| formula | space group | case | method | remark | result |
|---|---|---|---|---|---|
| elementary step CH$_{2}$C* + O* → CHC* + OH* on Ru(0001) | - | - | r²SCAN+rVV10//rev-vdW-DF2 | not checked against measurements | reaction energy (each species adsorbed separately) 0.63 eV |
| amorphous SiO$_{2}$ surface bearing 4.1 OH groups per nm² | - | reaction C3H9Si* + H2 → C3H10Si + H* at a full inhibitor layer of (diethylamino)trimethylsilane (bound by SiMe3(NEt2) + H* → SiC3H9* + C4H11N; 2.8 per nm²), 1.45 nm² cell | r²SCAN+rVV10 | one patch of a glass that a learned potential made; the slab has a lower form | length of the new H-O bond in the product 0.96 Å |
| otherwise Cl-terminated Si(001)-(2×1) | - | reaction H2O(g) → OH* + H* (dissociative adsorption) at the two atoms of one dimer (bare Si and bare Si), 2.36 nm² cell | HSE06-D3(BJ)//r²SCAN+rVV10 | not checked against measurements | adsorption energy before reaction (negative if bound) -1.16 eV; reaction energy (from the separated reactants to the product) -2.77 eV |
| SiBrCl3 adsorbed on Si-terminated C49-TiSi2(021) (axes a < c < b) | - | - | detailed balance with unit sticking on rev-vdW-DF2 | this method missed its lab check on binding energies | log10 of the desorption rate constant in s⁻¹ (200 °C) 13.1; log10 of the desorption rate constant in s⁻¹ (300 °C) 13.6; log10 of the desorption rate constant in s⁻¹ (400 °C) 13.9 |
| a-Si$_{2}$N$_{2}$O with NH$_{2}$, OH and NH surface densities of 1.7, 3.4 and 3.4 nm⁻² | - | reaction OH* + BuSH → SBu* + H2O (BuSH = butanethiol), 1.18 nm² cell, gas at 10 Pa | transition-state theory on optB88-vdW//r²SCAN+rVV10 | r2SCAN+rVV10 missed its lab check on sticking probabilities; its edge-sharing tetrahedra may be unusually reactive; one patch of a glass that a learned potential made; the slab has a lower form; with estimated vibrations | log10 of the rate constant of the reaction from the adsorbed state in s⁻¹ (250 °C) -4.0 |
| Mo | Im$\bar{3}$m, cubic | foreign Cu atom on the (110) crystal face, unreconstructed, with the step along [1-11], on the vicinal (5 4 -1) surface with terraces 11.5 Å wide, one Cu per 8.1 Å of step, with Cu in place of a top-layer Mo atom at the step's foot | DFT (PBEsol) | - | height above the unrelaxed step edge -2.15 Å; offset from the unrelaxed step edge towards the lower terrace 1.40 Å; shortest Cu-Mo distance 2.69 Å |
| clean CoSi$_{2}$(111) surface with Si–Co–Si trilayer termination | - | Co atom (bonded to 3 C and N, and to Si of the surface) of intact adsorbed Co(CO)3(NO), coverage 0.91 per nm² | r²SCAN ΔSCF on r²SCAN+rVV10 geometries | its lab check passed, but had no case like this; its calibration, in a metal, may not carry over; at best metastable, as a reacted form is lower; less sure for a transition metal in a compound | core-level Co 2p3/2 binding energy (from the Fermi level, calibrated to one measured line) 779.84 eV |
| amorphous In-Zn-O with In:Zn = 1:3 | - | 81 O atoms, defect-free, quenched sample 1 | HSE06 on r²SCAN geometries | such values missed their lab check; a learned potential made the glass | mean size of the quadrupole coupling C_Q of ¹⁷O (over all) 2.69 MHz; mean size of the quadrupole coupling C_Q of ¹⁷O (over the 7 bonded to 3 metals) 3.92 MHz; mean size of the quadrupole coupling C_Q of ¹⁷O (over the 73 bonded to 4 metals) 2.58 MHz |